DFT results

Crystal; Space group; System; Functional; Remark; Result
BaWSe4; I41/amd; +2% biaxial strain in the (001) plane; HSE06 hybrid DFT; -; calculated lowest direct band-gap energy E_dir 1.800 eV
orthorhombic ZrPd5; Cmmm, No. 65; -; r2SCAN meta-GGA; without LO-TO splitting; highest optical phonon frequency at Γ 201 cm⁻¹
monoclinic ordered Mg0.25Zn0.75S0.5Te0.5; C2, No. 5; +1.6% uniaxial strain along [100], other dimensions held; r2SCAN meta-GGA; without LO-TO splitting; highest optical phonon frequency at Γ 342 cm⁻¹
orthorhombic Li5AuCu4; Cmmm, No. 65; -; DFT (PBEsol); -; atomic volume 13 Å³ per atom